Calculated properties

orthorhombic ordered Cd0.5Hg0.25Mg0.25Te (space group Pmm2)
functional: GW (G0W0 from PBEsol)
computed E_gap: 1.3 eV

monoclinic Li3Fr2Br5 (space group C2/m)
functional: SOGGA
heat of formation: -1.7 eV atom⁻¹

MgS (space group P42/mnm), +1% biaxial strain in the (110) plane
functional: HSE06
computed E_gap: 4.4 eV

tetragonal SiS2 (space group I-42d), +1.5% uniaxial strain along [110]
functional: PBEsol
computed lowest direct bandgap: 3.057 eV

tetragonal MoTi (space group I4/mmm)
functional: r2SCAN
average volume per atom: 16 Å3/atom

Ta3MoW4 (space group P4/mmm)
functional: LAK
average volume per atom: 17 Å3/atom

orthorhombic RuGe2 (space group Pnnm)
functional: HSE06
bulk modulus B0: 100 GPa

rhombohedral ordered CdS0.5Se0.25Te0.25 (space group R3m)
functional: r2SCAN
average volume per atom: 29 Å3/atom

ZrTiTa2Si2 (space group P4mm)
functional: HSE06
remark: without LO-TO splitting
highest phonon wavenumber at q = 0 (without LO–TO splitting): 399 cm^-1

Ca5B3O9F (space group Cm), +1.5% uniaxial strain along [010], other dimensions held
functional: HSE06
computed E_gap: 6.0 eV

orthorhombic AgLiSe (space group Cmme)
functional: HSE06
ρ_calc: 4.841 g/cm3
nearest-neighbor distance averaged over all atoms: 2.531 Å
lattice constant a: 6.228 Å
b lattice parameter: 6.792 Å
c-axis lattice parameter: 6.284 Å
average nearest-neighbor distance at the 6-coordinate Se site: 2.561 Å

tetragonal AgRh2Y3 (space group P4/mmm), +1.5% biaxial strain in the (001) plane, other dimensions held
functional: HSE06
softest optical mode frequency at q = 0 (negative if unstable): 52.73 cm^-1